Calculated properties

Q: What does r2SCAN+rVV10//rev-vdW-DF2 give for an adlayer of atomic Si on Si-terminated IrSi(011) (axes b < a < c) (cell cross-section 1.57 nm^2) (remark: not checked against measurements; at best metastable in rev-vdW-DF2)?
A: The mean energy of formation per adsorbate from SiH$_{4}$(g) and H$_{2}$(g) at 15.3 per nm² is -0.33 eV and the mean energy of formation per adsorbate from SiH$_{4}$(g) and H$_{2}$(g) at 17.8 per nm² is -0.11 eV.

Q: What does r2SCAN+rVV10//rev-vdW-DF2 give for SiH$_{3}$ overlayer on tetragonal WSi$_{2}$(112) with Si termination (cell cross-section 1.24 nm^2) (remark: not checked against measurements)?
A: The mean energy of formation per adsorbate from SiH$_{4}$(g) and H$_{2}$(g) at 7.2 per nm² is -0.52 eV and the mean energy of formation per adsorbate from SiH$_{4}$(g) and H$_{2}$(g) at 9.6 per nm² is -0.25 eV.

Task: estimate the optB88-vdW//rev-vdW-DF2 result for CHC overlayer on HfN(100) with both Hf and N exposed (cell cross-section 1.03 nm^2) (remark: not checked against measurements; the surface itself rearranges; the program warned about an electronic state).
Answer: mean energy of formation per adsorbate from CH$_{4}$(g) and H$_{2}$(g) at 8.8 per nm² 3.29 eV, mean energy of formation per adsorbate from CH$_{4}$(g) and H$_{2}$(g) at 9.7 per nm² 3.46 eV and mean energy of formation per adsorbate from CH$_{4}$(g) and H$_{2}$(g) at 10.7 per nm² 3.62 eV

Q: What does rev-vdW-DF2 give for an adlayer of Cp on Ni-terminated δ-Ni2Si(100) (axes b < a < c) (1.57 nm² cell) (remark: not checked against measurements)?
A: The mean energy of formation per adsorbate from CH$_{4}$(g) and H$_{2}$(g) at 0.6 per nm² is 4.47 eV, the mean energy of formation per adsorbate from CH$_{4}$(g) and H$_{2}$(g) at 1.3 per nm² is 4.51 eV, the mean energy of formation per adsorbate from CH$_{4}$(g) and H$_{2}$(g) at 1.9 per nm² is 4.53 eV, the mean energy of formation per adsorbate from CH$_{4}$(g) and H$_{2}$(g) at 2.5 per nm² is 4.78 eV, the mean energy of formation per adsorbate from CH$_{4}$(g) and H$_{2}$(g) at 3.2 per nm² is 5.01 eV and the mean energy of formation per adsorbate from CH$_{4}$(g) and H$_{2}$(g) at 3.8 per nm² is 5.29 eV.

Q: What does RPBE//rev-vdW-DF2 give for OH overlayer on NiSi(111) with both Ni and Si exposed (cell cross-section 1.16 nm^2) (remark: not checked against measurements; the surface itself rearranges)?
A: The mean energy of formation per adsorbate from H$_{2}$O(g) and H$_{2}$(g) at 12.1 per nm² is -0.57 eV.

Task: estimate the optB88-vdW//rev-vdW-DF2 result for an adlayer of atomic C on N/Ti-terminated TiN(100) (1.07 nm² cell) (remark: not checked against measurements; the surface itself rearranges; at best metastable in rev-vdW-DF2).
Answer: mean energy of formation per adsorbate from CH$_{4}$(g) and H$_{2}$(g) at 7.5 per nm² 3.33 eV

Q: What does optB88-vdW//rev-vdW-DF2 give for acetylacetonate adsorbates on iridium (111) (1.03 nm² cell, acac: acetylacetonate) (remark: not checked against measurements; at best metastable in rev-vdW-DF2; a forced packing, past saturation)?
A: The mean energy of formation per adspecies at a surface density of 4.8 nm⁻², relative to CH$_{4}$(g), H$_{2}$O(g) and H$_{2}$(g) is 5.25 eV.

Task: estimate the optB88-vdW//rev-vdW-DF2 result for an overlayer of CHC on Al-terminated Al$_{3}$Ti(110) (cell cross-section 1.4 nm^2) (remark: not checked against measurements; the surface itself rearranges; may be far too high, as forms that rebuild the surface were set aside).
Answer: mean energy of formation per adsorbate from CH$_{4}$(g) and H$_{2}$(g) at 8.6 per nm² 3.08 eV and mean energy of formation per adsorbate from CH$_{4}$(g) and H$_{2}$(g) at 11.4 per nm² 3.24 eV

Q: What does optB88-vdW//rev-vdW-DF2 give for an adlayer of atomic Br on Mo/Si-terminated tetragonal MoSi2(110) (1.25 nm² cell) (remark: not checked against measurements)?
A: The mean energy of formation per adsorbate from Br$_{2}$(g) at 0.8 per nm² is -2.10 eV, the mean energy of formation per adsorbate from Br$_{2}$(g) at 3.2 per nm² is -2.02 eV, the mean energy of formation per adsorbate from Br$_{2}$(g) at 5.6 per nm² is -1.98 eV, the mean energy of formation per adsorbate from Br$_{2}$(g) at 6.4 per nm² is -1.85 eV and the mean energy of formation per adsorbate from Br$_{2}$(g) at 7.2 per nm² is -1.74 eV.

Q: What does RPBE//rev-vdW-DF2 give for a layer of adsorbed acetylacetonate ligands on the Al/Rh-terminated RhAl(110) surface (1.77 nm² cell, acac: acetylacetonate) (remark: not checked against measurements)?
A: The mean energy of formation per adspecies at a surface density of 4.0 nm⁻², relative to CH$_{4}$(g), H$_{2}$O(g) and H$_{2}$(g) is 6.87 eV and the mean energy of formation per adspecies at a surface density of 4.5 nm⁻², relative to CH$_{4}$(g), H$_{2}$O(g) and H$_{2}$(g) is 7.01 eV.

Q: What does r2SCAN+rVV10//rev-vdW-DF2 give for an adlayer of SiF on Si-terminated TiSi$_{2}$(111) in the C54 phase (cell cross-section 1.36 nm^2) (remark: not checked against measurements; at best metastable in rev-vdW-DF2)?
A: The mean energy of formation per adspecies at a surface density of 5.9 nm⁻², relative to HF(g), SiH$_{4}$(g) and H$_{2}$(g) is -1.50 eV.

Q: What does RPBE//rev-vdW-DF2 give for an adlayer of CH2CHCH2 on Mo(111) (1.2 nm² cell)?
A: The mean energy of formation per adsorbate from CH$_{4}$(g) and H$_{2}$(g) at 0.8 per nm² is 2.69 eV, the mean energy of formation per adsorbate from CH$_{4}$(g) and H$_{2}$(g) at 1.7 per nm² is 2.79 eV, the mean energy of formation per adsorbate from CH$_{4}$(g) and H$_{2}$(g) at 2.5 per nm² is 2.80 eV, the mean energy of formation per adsorbate from CH$_{4}$(g) and H$_{2}$(g) at 3.3 per nm² is 2.87 eV, the mean energy of formation per adsorbate from CH$_{4}$(g) and H$_{2}$(g) at 4.2 per nm² is 3.02 eV and the mean energy of formation per adsorbate from CH$_{4}$(g) and H$_{2}$(g) at 5.0 per nm² is 3.34 eV.